Task: estimate the transition-state theory on optB88-vdW//r2SCAN+rVV10 result for the reaction [C3H4F3S]* + HfCl4 → Cl* + [C3H4F3S]HfCl3 at a full inhibitor layer of CF3C2H4SH (bound by CF3C2H4SH → C3H4SF3* + ½ H2; 6.1 per nm²) on bare copper(111) (1.48 nm² slab cell, gas phase at 10 Pa) (remark: not checked against measurements; a higher saddle may lie on the way; a surface atom is drawn up, over an unknown barrier; an inhibitor lifts off the surface, over an unknown barrier; from a constrained structure, not a true saddle; the products lie above the transition state; with estimated vibrations).
Answer: Arrhenius activation energy of the reaction from the adsorbed state at 250 °C 2.08 eV, log10(k/s⁻¹) from the adsorbed state at 250 °C -7.3 and decadic logarithm of the reaction probability per incident molecule at 250 °C -20.7

Q: What does transition-state theory on ωB97M-V//r2SCAN+rVV10 give for the reaction Hf(NMe2)4 → HfC8H24N4(H)* (in which the surface's O-H bond parts, with what it took from the surface in brackets; Hf(NMe2)4 = tetrakis(dimethylamido)hafnium) at a full inhibitor layer of 1-octanethiol (bound by OctSH + OH* → C8H17S* + H2O; 4.2 per nm²), less one molecule per cell, on amorphous HfO2 with 6.7 OH/nm² (1.19 nm² slab cell, gas phase at 10 Pa) (remark: not checked against measurements; from a constrained structure, not a true saddle; one patch of a glass that a learned potential made; the top may be a constrained point on the way into the layer; with estimated vibrations)?
A: The Arrhenius activation energy of the reaction from the adsorbed state at 250 °C is 0.33 eV, the log10(k/s⁻¹) from the adsorbed state at 250 °C is 6.8, the log kb (base 10, backward reaction, s⁻¹) at 250 °C is 2.3 and the log10 of the forward rate per site in s⁻¹ at 250 °C, ignoring the reverse reaction is -1.5.

Task: estimate the transition-state theory on ωB97M-V//r2SCAN+rVV10 result for trimethylindium adsorbed on a full inhibitor layer of aniline (bound by aniline + OH* → C6H6N* + H2O; 4.5 per nm²) on amorphous Al2O3 with 7.2 OH/nm² (1.11 nm² of surface per supercell) (remark: not checked against measurements; one patch of a glass that a learned potential made; the slab has a lower form; with estimated vibrations).
Answer: activation energy for molecular desorption from the Arrhenius equation at 250 °C 0.43 eV, decadic logarithm of the molecular desorption rate constant in s⁻¹ at 150 °C 11.2, decadic logarithm of the molecular desorption rate constant in s⁻¹ at 250 °C 12.2 and decadic logarithm of the molecular desorption rate constant in s⁻¹ at 350 °C 12.8

Q: What does transition-state theory on ωB97M-V//r2SCAN+rVV10 give for (tert-butylimido)tris(dimethylamido)tantalum adsorbed on a full inhibitor layer of (dimethylamino)trimethylsilane (bound by SiMe3(NMe2) + H* → SiC3H9* + C2H7N; 2.8 per nm²), less one molecule per cell, on amorphous SiO2 with 4.1 OH/nm² (1.45 nm² slab cell, gas phase at 10 Pa) (remark: not checked against measurements; one patch of a glass that a learned potential made; the slab has a lower form; with estimated vibrations)?
A: The log10(θ) at adsorption-desorption equilibrium for the intact molecule, 250 °C, reactions ignored is -8.4.

Q: What does transition-state theory on r2SCAN+rVV10 give for MoOCl4 adsorbed on F-terminated TiN(111) (a full F monolayer on the sites of the next N layer) (0.93 nm² slab cell, gas phase at 10 Pa) (remark: not checked against measurements; includes a rearrangement of the surface)?
A: The log10(θ) at adsorption-desorption equilibrium for the intact molecule, 250 °C, reactions ignored is -2.0.

Task: estimate the transition-state theory on r2SCAN+rVV10 result for the reaction [C5H14NSi]* + Ru(dmpd)2 → dmpd* + [C5H14NSi]Ru(dmpd)* (Ru(dmpd)2 = bis(2,4-dimethylpentadienyl)ruthenium) at a full inhibitor layer of (dimethylamino)trimethylsilane (bound by SiMe3(NMe2) → SiC5H14N* + ½ H2; 1.9 per nm²) on bare ruthenium(0001) (1.57 nm² slab cell, gas phase at 10 Pa) (remark: not checked against measurements; from a constrained structure, not a true saddle; with estimated vibrations).
Answer: log10(k/s⁻¹) from the adsorbed state at 250 °C -22.2

Task: estimate the transition-state theory on optB88-vdW//r2SCAN+rVV10 result for the reaction Hf(NMe2)4 → C8H23HfN4* + H* (by C-H scission; Hf(NMe2)4 = tetrakis(dimethylamido)hafnium) at a full inhibitor layer of 1-octanethiol (bound by OctSH → C8H17S* + ½ H2; 6.1 per nm²) on bare W(110) (1.48 nm² cell, gas at 10 Pa) (remark: not checked against measurements; from a constrained structure, not a true saddle; with estimated vibrations).
Answer: log10(k/s⁻¹) from the adsorbed state at 250 °C -111.2

Q: What does optB88-vdW//r2SCAN+rVV10 give for the reaction Ru(cymene)(chd) → Ru(chd)* + cymene* (Ru(cymene)(chd) = (1,3-cyclohexadiene)(p-cymene)ruthenium) on bare Pt(111) (1.07 nm² cell) (remark: r2SCAN+rVV10 missed its lab check on barriers; from a constrained structure, not a true saddle; its electronic state is in doubt)?
A: The transition-state energy referenced to the reactants at infinite separation is -2.45 eV.

Q: What does optB88-vdW//r2SCAN+rVV10 give for the reaction C4H12NOSi* + H2O → C4H13NOSi + OH* at a full inhibitor layer of bis(dimethylamino)dimethylsilane (bound by SiMe2(NMe2)2 + H* → SiC4H12N* + C2H7N; 2.0 per nm²) on amorphous MoO3 surface bearing 4.1 OH groups per square nanometer, a model of the native oxide on Mo metal (1.46 nm² of surface per supercell) (remark: r2SCAN+rVV10 missed its lab check on layers' densities and losses; from a constrained structure, not a true saddle; one patch of a glass that a learned potential made)?
A: The Ea from the adsorbed state is 1.42 eV and the transition-state energy referenced to the reactants at infinite separation is 0.58 eV.

Q: What does transition-state theory on optB88-vdW//r2SCAN+rVV10 give for H2 adsorbed on a full inhibitor layer of pivalic acid (bound by tBuCOOH → C5H9O* + O* + ½ H2; 2.6 per nm²) on bare molybdenum(110) (1.54 nm² slab cell, gas phase at 10 Pa) (remark: r2SCAN+rVV10 missed its lab check on layers' densities and losses)?
A: The log10(θ) at adsorption-desorption equilibrium for the intact molecule, 250 °C, reactions ignored is -7.7.

Q: What does transition-state theory on HSE06-D3(BJ)//r2SCAN+rVV10 give for MoF6 adsorbed on Si0.5Ge0.5(100), with OH on each dimer's Si and H on its Ge, on alternate sides of the row (1.22 nm² cell) (remark: not checked against measurements; an electron probably moves on adsorption; its electronic state is in doubt; one random arrangement of the alloy)?
A: The activation energy for molecular desorption from the Arrhenius equation at 250 °C is 0.99 eV, the decadic logarithm of the molecular desorption rate constant in s⁻¹ at 150 °C is 3.8, the decadic logarithm of the molecular desorption rate constant in s⁻¹ at 250 °C is 6.1, the decadic logarithm of the molecular desorption rate constant in s⁻¹ at 350 °C is 7.7 and the decadic logarithm of the molecular desorption rate constant in s⁻¹ at 450 °C is 8.7.

Q: What does transition-state theory on optB88-vdW//r2SCAN+rVV10 give for the reaction Hf(NMe2)4 → Hf(NMe2)3* + NMe2* (Hf(NMe2)4 = tetrakis(dimethylamido)hafnium) on RuO2(110) (clean surface) (1.18 nm² slab cell, gas phase at 10 Pa) (remark: r2SCAN+rVV10 missed its lab check on sticking probabilities; an upper limit; its electronic state is in doubt; no saddle was found; r2SCAN+rVV10's magnetism here may be an artefact)?
A: The decadic logarithm of the reaction probability per incident molecule at 250 °C is 0.0.

Q: What does transition-state theory on optB88-vdW//r2SCAN+rVV10 give for the reaction Ru(dmbd)(CO)3 → C9H9O3Ru* + H* (by C-H scission; Ru(dmbd)(CO)3 = tricarbonyl(2,3-dimethylbutadiene)ruthenium) on bare NiSi(010), in the setting Pnma, whose b is the shortest axis (1.13 nm² cell, gas at 10 Pa) (remark: r2SCAN+rVV10 missed its lab check on sticking probabilities; a lower path may exist; a lower, reacted state exists; includes a rearrangement of the surface; the slab has a lower form)?
A: The Arrhenius activation energy of the reaction from the adsorbed state at 250 °C is 1.20 eV and the log10(k/s⁻¹) from the adsorbed state at 250 °C is 2.9.

Q: What does r2SCAN+rVV10 give for the reaction N-H* + Hf(NMe2)4 → N-Hf(NMe2)3* + HNMe2 (Hf(NMe2)4 = tetrakis(dimethylamido)hafnium) on θ-TaN(0001) with 1 ML NH on the next-layer N sites (0.89 nm² of surface per supercell) (remark: not checked against measurements; a structure isn't fully relaxed; its electronic state is in doubt; the gaseous product is hardly bound there)?
A: The ΔE, separated reactants → adsorbed products is -1.12 eV.

Q: What does rev-vdW-DF2//r2SCAN+rVV10 give for the reaction [C4H9S]* + Ru(EtCp)2 → EtCp* + [C4H9S]Ru(EtCp) (Ru(EtCp)2 = bis(ethylcyclopentadienyl)ruthenium) at a full inhibitor layer of butanethiol (bound by BuSH + OH* → C4H9S* + H2O; 5.5 per nm²) on OH-terminated wurtzite ZnO(0001) with a bridging hydroxyl density of 5.6 nm⁻² (1.44 nm² of surface per supercell) (remark: not checked against measurements; from a constrained structure, not a true saddle; the polar slab has an unscreened field)?
A: The transition-state energy referenced to the reactants at infinite separation is 8.52 eV and the Ea from the adsorbed state is 8.94 eV.

Q: What does transition-state theory on ωB97M-V//r2SCAN+rVV10 give for the reaction [C9H21NO3Si]H* + Ru(EtCp)2 → [C9H21NO3Si]Ru(EtCp)* + EtCpH (Ru(EtCp)2 = bis(ethylcyclopentadienyl)ruthenium) at a full inhibitor layer of (3-aminopropyl)triethoxysilane (bound by APTES → SiC9H22NO3* + H*; 1.7 per nm²), less one molecule per cell, on non-crystalline Si3N4 with 4.3 surface NH2 and 4.3 surface NH per square nanometer (1.16 nm² slab cell, gas phase at 10 Pa) (remark: not checked against measurements; its edge-sharing tetrahedra may be unusually reactive; one patch of a glass that a learned potential made; the slab has a lower form; with estimated vibrations)?
A: The log10(k/s⁻¹) from the adsorbed state at 250 °C is -22.5.

Task: estimate the rev-vdW-DF2//r2SCAN+rVV10 result for the reaction Ru(chd)(cymene·H)* + H2 → Ru(cymene·H)(H2)* + chd on amorphous WO3 with 4.1 OH per nm² (a model of tungsten's native oxide), carrying the product of O-H* + Ru(cymene)(chd) → O-Ru(chd)(cymene·H)* (1.46 nm² of surface per supercell) (remark: not checked against measurements; a higher saddle may lie on the way; a lower path may exist; an unconfirmed saddle; one patch of a glass that a learned potential made).
Answer: Ea from the adsorbed state 1.21 eV and transition-state energy referenced to the reactants at infinite separation 1.14 eV

Q: What does rev-vdW-DF2//r2SCAN+rVV10 give for the reaction Ru(EtCp)2 → C14H17Ru* + H* (by C-H scission; Ru(EtCp)2 = bis(ethylcyclopentadienyl)ruthenium) at a full inhibitor layer of butanethiol (bound by BuSH → C4H9S* + ½ H2; 7.0 per nm²) on bare Rh(111) (0.99 nm² cell) (remark: not checked against measurements; a surface atom is drawn up, over an unknown barrier; from a constrained structure, not a true saddle; its electronic state is in doubt; r2SCAN+rVV10's magnetism here may be an artefact)?
A: The transition-state energy referenced to the reactants at infinite separation is 4.79 eV, the Ea from the adsorbed state is 5.32 eV and the transition-state energy difference between the inhibited and uninhibited surfaces (inhibited − uninhibited, each at its best site) is 6.22 eV.

Task: estimate the transition-state theory on r2SCAN+rVV10 (no better than guessing on published processes) result for the initial uptake of bis(ethylcyclopentadienyl)ruthenium with no inhibitor on bare Ru(0001) versus aminated monoclinic HfO2(001), with 3.8 bridging NH2 and 3.8 bridging OH per nm² (10 Pa precursor partial pressure) (remark: this method missed its lab check on sticking probabilities; first steps on ideal surfaces, not a film's selectivity; the slab has a lower form; this approach missed its lab check on selectivity; uptake on Ru(0001) may be too high; uptake on nitrided HfO2 may be too high).
Answer: log10 of the uptake rate on Ru(0001) over that on nitrided HfO2 (150 °C) 20.6, log10 of the uptake rate on Ru(0001) over that on nitrided HfO2 (250 °C) 17.6 and log10 of the uptake rate on Ru(0001) over that on nitrided HfO2 (350 °C) 15.5

Q: What does transition-state theory on ωB97M-V//r2SCAN+rVV10 give for the reaction Mo(cht)(CO)3 → Mo(cht)(CO)2* + CO (Mo(cht)(CO)3 = tricarbonyl(cycloheptatriene)molybdenum) on hydroxylated monoclinic ZrO2(-111) with 4.5 bridging OH nm⁻² (1.33 nm² slab cell, gas phase at 10 Pa) (remark: r2SCAN+rVV10 missed its lab check on sticking probabilities; a lower, reacted state exists; includes a rearrangement of the surface; the saddle may be that of another motion; with estimated vibrations)?
A: The log10(r_net / s⁻¹) per site at 150 °C, competing reactions neglected is -11.8, the log10(r_net / s⁻¹) per site at 250 °C, competing reactions neglected is -10.0, the log10(r_net / s⁻¹) per site at 350 °C, competing reactions neglected is -8.7 and the log10(r_net / s⁻¹) per site at 450 °C, competing reactions neglected is -7.7.

Task: estimate the HSE06-D3(BJ)//r2SCAN+rVV10 result for the reaction O-H* + Hf(NEtMe)4 → O-Hf(NEtMe)3* + HNEtMe (Hf(NEtMe)4 = tetrakis(ethylmethylamido)hafnium) on amorphous InGaZnO4 with 6.9 OH/nm² (2.33 nm² of surface per supercell) (remark: r2SCAN+rVV10 missed its lab check on barriers; one patch of a glass that a learned potential made; other bonds change too; the slab has a lower form).
Answer: transition-state energy referenced to the reactants at infinite separation -2.45 eV